clean GaN(0001)-(2×2) with Ga adatoms, neutral Ge atom on Ga's site, surface supercell of 1.05 nm²
functional: RPBE//r²SCAN+rVV10
remark: r2SCAN+rVV10 missed its lab check; its electronic state is in doubt; the polar slab has an unscreened field
segregation energy from the fifth atomic layer to the top atomic layer (a site that bears an adatom) (negative if favourable): -1.07 eV

the reaction TiI4* + Si* → TiI3* + SiI* on Si-terminated C54-TiSi2(111)
functional: harmonic transition-state theory on rev-vdW-DF2
remark: this method missed its lab check on barriers
log10 of the reverse rate coefficient in s⁻¹ per surface site at 300 °C, for unit coverages of the reacting species: 6.5

gas-phase dissociation InCl2(NMe3) → InCl(NMe3) + Cl
functional: B2GP-PLYP-D3(BJ)//ωB97X-D3(BJ)
remark: not checked against measurements
bond dissociation energy at 0 K: 2.31 eV

bare monoclinic-phase HfO2 (-111) substrate, surface Hf atom (bonded to 6 O, and to F of the adsorbate; 1.4 Å below the adsorbate-free surface's top heavy atom; one of 2 alike) beside reacted WF6 (split into F5W (on Hf and O) and F (on Hf)), at a coverage of 0.76/nm²
functional: HSE06 ΔSCF on r²SCAN+rVV10 geometries
remark: its lab check passed, but had no case like this; other products may be lower; less sure for a transition metal in a compound
Hf 4f7/2 binding energy shift relative to the substrate peak: 0.16 eV

dissociative electron capture by gaseous Bi(NH2)3 to form the Bi(NH2)2⁻ anion and neutral NH2
functional: PBE0-D3(BJ)//ωB97X-D3(BJ)
remark: not checked against measurements
E_th (thermochemical, 0 K): 1.37 eV

a-InGaZnO (In:Ga:Zn = 2:3:1), O atom (bonded to 2 In and 2 Ga; 4.00 Å from the defect) at interstitial H (charge -1; as a hydroxyl; nearest metals Ga at 2.3 Å, Ga at 2.4 Å, Ga at 2.5 Å, In at 2.5 Å and In at 2.8 Å)
functional: r²SCAN
remark: such values missed their lab check; a learned potential made the glass; it may ionize in a larger cell; metals trap two of the electrons, and in HSE06 such forms are almost never as stable as charge +1
C_Q (e²qQ/h) of ¹⁷O: -2.26 MHz
asymmetry η_Q of the quadrupole coupling tensor: 0.67

Ti on Mo's site in free-standing monolayer 2H-MoSe2
functional: r²SCAN+rVV10
remark: not checked against measurements
defect formation energy in the neutral charge state, with chemical potentials set by hcp Ti and bcc Mo: -0.44 eV

amorphous SiO2 with 4.1 OH per nm², butyltrihydroxysilane adsorbed, 1.45 nm² cell
functional: optB88-vdW//r²SCAN+rVV10
remark: not checked against measurements; one patch of a glass that a learned potential made; the slab has a lower form
molecular adsorption energy, E(surface + molecule) − E(surface) − E(molecule): -1.59 eV

a free-standing (0001) film of 2 cation layers cut from wurtzite (P63mc) ZnO, 2×2 cell, with 2 × (F⁻ added on the positive face and H⁺ added on the negative face) per 36 Å² cell
functional: r²SCAN+rVV10
remark: not checked against measurements; sensitive to the arrangement of H
ΔE_vac (P+ surface minus P− surface): 1.64 eV

H-passivated Si(100)-2×1 surface made up of H–Si–Si–H dimers, band of the symmetric C-H stretch of CH3 bonded to Si (3 modes per cell) at the reacting site after the step Si-H* + SiMe3Cl → Si-SiMe3* + HCl, simulation cell of 1.2 nm²
functional: GGA-PBEsol
remark: not checked against measurements; the product may have lower forms
out-of-plane IR intensity per cell: 6.5 km/mol

PhEt adsorbed on Mo(321), PhEt: ethylbenzene
functional: detailed balance with unit sticking on rev-vdW-DF2
remark: this method missed its lab check on binding energies
lg(k_des/s⁻¹) at T = 200 °C: -10.0
lg(k_des/s⁻¹) at T = 300 °C: -5.0
lg(k_des/s⁻¹) at T = 400 °C: -1.6

CoCl2(10-14) slab, reaction Co(CO)* + CO(g) → Co(CO)2* at a top Co atom (originally bonded to 5 Cl), cell area 1.49 nm²
functional: RPBE//r²SCAN+rVV10
remark: not checked against measurements; another spin state is close in energy
reaction energy of the ligand uptake step: -0.66 eV